Calculations on *CHCHCH → *CHCHC + *H on RuAl(100) (Al-terminated) with harmonic transition-state theory on optB88-vdW//rev-vdW-DF2 (remark: the same calculation in rev-vdW-DF2 missed its lab check on barriers) yield a log10 of the forward rate constant in s⁻¹ (200 °C) of -3.0, a log10 of the forward rate constant in s⁻¹ (300 °C) of -0.2, a log10 of the forward rate constant in s⁻¹ (400 °C) of 1.8 and a log10 of the backward rate constant in s⁻¹ (300 °C, per site at unit coverages) of 5.7. With harmonic transition-state theory on RPBE//rev-vdW-DF2, we obtain for the dissociation of adsorbed CH₃CO into adsorbed CH₃C and O on Ru(101̄5) a log10 of the forward rate constant in s⁻¹ (200 °C) of 4.7, a log10 of the forward rate constant in s⁻¹ (300 °C) of 6.1, a log10 of the forward rate constant in s⁻¹ (400 °C) of 7.1 and a log10 of the backward rate constant in s⁻¹ (300 °C, per site at unit coverages) of -1.6. Calculations on Al(N(CH₃)₂)2* → Al(N(CH₃)₂)* + N(CH₃)₂* on the Al/Sc-terminated Al₃Sc(111) surface with harmonic transition-state theory on r²SCAN+rVV10//rev-vdW-DF2 (remark: the same calculation in rev-vdW-DF2 missed its lab check on barriers) yield a log10 of the forward rate constant in s⁻¹ (200 °C) of 5.9, a log10 of the forward rate constant in s⁻¹ (300 °C) of 7.3, a log10 of the forward rate constant in s⁻¹ (400 °C) of 8.2 and a log10 of the backward rate constant in s⁻¹ (300 °C, per site at unit coverages) of 9.3. With harmonic transition-state theory on rev-vdW-DF2, we obtain for the reaction CH3C(C)CH* → CH3CCH* + C* on Al/Co-terminated CoAl(110) (remark: this method missed its lab check on barriers) a log10 of the forward rate constant in s⁻¹ (200 °C) of 5.8, a log10 of the forward rate constant in s⁻¹ (300 °C) of 7.0, a log10 of the forward rate constant in s⁻¹ (400 °C) of 7.9 and a log10 of the backward rate constant in s⁻¹ (300 °C, per site at unit coverages) of 2.4. Calculations on the dissociation of adsorbed CH₂CC into adsorbed CHCC and H on Rh(211) with harmonic transition-state theory on r²SCAN+rVV10//rev-vdW-DF2 (remark: the same calculation in rev-vdW-DF2 missed its lab check on barriers; the slab's lower magnetic state isn't used) yield a log10 of the forward rate constant in s⁻¹ (200 °C) of 4.7, a log10 of the forward rate constant in s⁻¹ (300 °C) of 6.3, a log10 of the forward rate constant in s⁻¹ (400 °C) of 7.4 and a log10 of the backward rate constant in s⁻¹ (300 °C, per site at unit coverages) of 6.7. Calculations on the reaction Ti(NH2)I4* → Ti(NH)I4* + H* on N/Ti-terminated TiN(100) with harmonic transition-state theory on rev-vdW-DF2 (remark: this method missed its lab check on barriers) yield a log10 of the forward rate constant in s⁻¹ (200 °C) of 1.5, a log10 of the forward rate constant in s⁻¹ (300 °C) of 3.5, a log10 of the forward rate constant in s⁻¹ (400 °C) of 4.9 and a log10 of the backward rate constant in s⁻¹ (300 °C, per site at unit coverages) of 8.4. With harmonic transition-state theory on optB88-vdW//rev-vdW-DF2, we obtain for the reaction Mo(NH2)(HI)* → Mo(NH2)* + HI* on Mo/N-terminated β-Mo2N(001) (remark: the same calculation in rev-vdW-DF2 missed its lab check on barriers) a log10 of the forward rate constant in s⁻¹ (200 °C) of 8.5, a log10 of the forward rate constant in s⁻¹ (300 °C) of 9.2, a log10 of the forward rate constant in s⁻¹ (400 °C) of 9.7 and a log10 of the backward rate constant in s⁻¹ (300 °C, per site at unit coverages) of 11.2. Calculations on the reaction C2H5* → C2H4* + H* on Si-terminated TaSi2(10-12) with harmonic transition-state theory on RPBE//rev-vdW-DF2 yield a log10 of the forward rate constant in s⁻¹ (200 °C) of 1.3, a log10 of the forward rate constant in s⁻¹ (300 °C) of 3.3, a log10 of the forward rate constant in s⁻¹ (400 °C) of 4.7 and a log10 of the backward rate constant in s⁻¹ (300 °C, per site at unit coverages) of 7.4. Calculations on H₂O* + O* → 2 OH* on the Co/Si-terminated CoSi(100) surface with harmonic transition-state theory on rev-vdW-DF2 (remark: this method missed its lab check on barriers; a lower minimum lies just before the saddle) yield a log10 of the forward rate constant in s⁻¹ (200 °C, per site at unit coverages) of 12.8, a log10 of the forward rate constant in s⁻¹ (300 °C, per site at unit coverages) of 12.6 and a log10 of the forward rate constant in s⁻¹ (400 °C, per site at unit coverages) of 12.5. With harmonic transition-state theory on RPBE//rev-vdW-DF2, we obtain for the reaction CH3CH2OH* → CH2CH2OH* + H* on Ir(111) precovered with 11.6 F per nm² (1.03 nm² cell) a log10 of the forward rate constant in s⁻¹ (200 °C) of 5.4, a log10 of the forward rate constant in s⁻¹ (300 °C) of 6.6, a log10 of the forward rate constant in s⁻¹ (400 °C) of 7.5 and a log10 of the backward rate constant in s⁻¹ (300 °C, per site at unit coverages) of 8.2. Calculations on CH₃N(ads) → CH₃(ads) + N(ads) on IrAl(110) with mixed Al/Ir termination with harmonic transition-state theory on optB88-vdW//rev-vdW-DF2 (remark: the same calculation in rev-vdW-DF2 missed its lab check on barriers) yield a log10 of the forward rate constant in s⁻¹ (200 °C) of -6.3, a log10 of the forward rate constant in s⁻¹ (300 °C) of -2.9, a log10 of the forward rate constant in s⁻¹ (400 °C) of -0.4 and a log10 of the backward rate constant in s⁻¹ (300 °C, per site at unit coverages) of 0.1. Calculations on the reaction MoO2F2* + BH2* → MoO2F* + BH2F* on Mo(110) with harmonic transition-state theory on RPBE//rev-vdW-DF2 (remark: the saddle is only one stage's, and another may be higher; DFT didn't follow the whole path) yield a log10 of the forward rate constant in s⁻¹ (200 °C, per site at unit coverages) of 3.0, a log10 of the forward rate constant in s⁻¹ (300 °C, per site at unit coverages) of 4.6, a log10 of the forward rate constant in s⁻¹ (400 °C, per site at unit coverages) of 5.8 and a log10 of the backward rate constant in s⁻¹ (300 °C, per site at unit coverages) of 5.0.